Computed values

We ran r²SCAN on Rh4ZrHf3 (space group R-3m, No. 166) and found that its E_form is -0.86 eV per atom.
We ran r²SCAN on Sn2PtBaSi (space group I4mm, No. 107) and found that its E_form is -0.68 eV per atom.
When MgAg3ZnGa (space group P21/m) is calculated with r²SCAN, the E_form is -0.05 eV per atom.
When AlBa2Se4 (space group P21/c, No. 14) is calculated with r2SCAN+rVV10, the E_form is -1.81 eV per atom.
We ran r2SCAN+rVV10 on ZnMg2BaSe4 (space group Cmcm, No. 63) and found that its E_form is -1.47 eV per atom.
When C9H10BF4NO2 (space group P-1, No. 2) is calculated with r2SCAN+rVV10, the E_form is -0.81 eV per atom.
We ran r2SCAN+rVV10 on CsKTcI6 (space group P312) and found that its E_form is -0.82 eV per atom.
We ran r²SCAN on Al2Bi2K2O7 (space group P-3m1, No. 164) and found that its E_form is -2.21 eV per atom.
We ran r²SCAN on Ga2HfSc (space group Amm2, No. 38) and found that its E_form is -0.62 eV per atom.
We ran r2SCAN+U on Pb2CoPuO6 (space group C2/m) and found that its E_form is -1.89 eV per atom.
When Ta6Fe5Rh (space group Immm) is calculated with r²SCAN, the E_form is -0.11 eV per atom.
When CuMgBa (space group P-62m, No. 189) is calculated with r²SCAN, the E_form is 0.01 eV per atom.
We ran r²SCAN on Sc6As2P3Te (space group C2/m) and found that its E_form is -1.62 eV per atom.
When SrCa2Pt9 (space group R-3m) is calculated with r²SCAN, the E_form is -0.83 eV per atom.
We ran r²SCAN on Ba2Pd6PtSb (space group C2/m) and found that its E_form is -0.57 eV per atom.
We ran r²SCAN on Ga4Zn3NiCa2 (space group P-4m2, No. 115) and found that its E_form is -0.38 eV per atom.
When Cs2Se2Br (space group C2/m, No. 12) is calculated with r2SCAN+rVV10, the E_form is -1.23 eV per atom.
We ran r²SCAN on Ru5MgSc4 (space group P4/mmm, No. 123) and found that its E_form is -0.39 eV per atom.
We ran r²SCAN on PtMg3Sc3Si2 (space group P-62m, No. 189) and found that its E_form is -0.75 eV per atom.
When Pt3IrV12 (space group Pmmm, No. 47) is calculated with r²SCAN, the E_form is -0.51 eV per atom.
When AcSr3Sb2N (space group Immm, No. 71) is calculated with r2SCAN+rVV10, the E_form is -1.30 eV per atom.
In experiments on SnCu3 (ε), the formation enthalpy is -31 kJ/mol, or -0.081 eV/atom (298 K). When ε-SnCu3 (space group Cmcm, No. 63) is calculated with r²SCAN, the E_form is 0.03 eV per atom.
We ran r²SCAN on RhFeMg (space group P4/nmm, No. 129) and found that its E_form is -0.29 eV per atom.
We ran r²SCAN on AgCu7 (space group C2/m, No. 12) and found that its E_form is 0.06 eV per atom.
When Pt8CaSrB2 (space group P6/mmm, No. 191) is calculated with r²SCAN, the E_form is -0.73 eV per atom.
We ran r²SCAN on CuAg2F4 (space group C2/m, No. 12) and found that its E_form is -1.43 eV per atom.
When Sn2La5Si2 (space group Cmce, No. 64) is calculated with r²SCAN, the E_form is -0.82 eV per atom.
When Ag2SbSeS2 (space group Cmc21, No. 36) is calculated with r2SCAN+rVV10, the E_form is -0.09 eV per atom.
We ran r²SCAN on GaScSr (space group P4/nmm, No. 129) and found that its E_form is -0.39 eV per atom.
We ran r2SCAN+U+rVV10 on CoMgBr4 (space group C2/m, No. 12) and found that its E_form is -1.19 eV per atom.
We ran r²SCAN on AuMo2Ti3 (space group P4/mmm, No. 123) and found that its E_form is -0.26 eV per atom.
When InZrHf2B (space group P4/mmm, No. 123) is calculated with r²SCAN, the E_form is -0.47 eV per atom.